Simulation summary

chalcopyrite CuAlTe2(110)/trigonal SiO2(01-11) interface
functional: r²SCAN+rVV10
shortest nearest-neighbor distance across the interface: 1.72 Å

fcc Pt(111)/cubic SiC2N4(111) interface
functional: r²SCAN+rVV10
shortest nearest-neighbor distance across the interface: 2.10 Å

trigonal ZrTe2(0001)/cubic LiBr(100) interface
functional: r²SCAN+rVV10
shortest nearest-neighbor distance across the interface: 3.66 Å
interface dipole potential step ΔV: 0.187 eV

Fm-3m Pd(100) on Pa-3 MgSe2(100)
functional: r²SCAN+rVV10
shortest nearest-neighbor distance across the interface: 2.39 Å
interface dipole potential step ΔV: 0.0600 eV

antiperovskite Ti3AlN(110)/rhombohedral TlBiS2(10-14) interface
functional: r²SCAN+rVV10
shortest nearest-neighbor distance across the interface: 2.29 Å
interface dipole potential step ΔV: -0.545 eV

MAX-phase Ti2AlN(0001)/orthorhombic BiVO4(001) interface
functional: r²SCAN+rVV10
shortest nearest-neighbor distance across the interface: 1.87 Å
interface dipole potential step ΔV: -0.432 eV

P6/mmm YSi2(11-20) on I4122 CdAs2(100)
functional: r²SCAN+rVV10
shortest nearest-neighbor distance across the interface: 2.38 Å
interface dipole potential step ΔV: -0.519 eV

bcc W(100)/orthorhombic SrSi6N8(100) interface, coincidence cell 3
functional: r²SCAN+rVV10
shortest nearest-neighbor distance across the interface: 1.91 Å
interface dipole potential step ΔV: -0.229 eV

cubic Ta3Al2C(110)/cubic K2PdCl6(110) interface
functional: r²SCAN+rVV10
shortest nearest-neighbor distance across the interface: 2.25 Å
interface dipole potential step ΔV: -2.18 eV

tetragonal Zr2Ni(211)/cubic KBr(100) interface
functional: r²SCAN+rVV10
shortest nearest-neighbor distance across the interface: 2.94 Å
interface dipole potential step ΔV: 2.11 eV

hexagonal Zr5Si3(10-10)/tetragonal LaOCl(001) interface
functional: r²SCAN+rVV10
shortest nearest-neighbor distance across the interface: 2.61 Å
interface dipole potential step ΔV: 0.385 eV

cubic FeNi3(111)/orthorhombic Si2N2O(010) interface
functional: r²SCAN+rVV10
shortest nearest-neighbor distance across the interface: 2.03 Å
interface dipole potential step ΔV: -0.185 eV